Task: estimate the DFT (LDA) result for the Se5 Te1 Y5(010) surface (C2/m, No. 12) (slab thickness = 8.6 Å).
Answer: work function 3.35 eV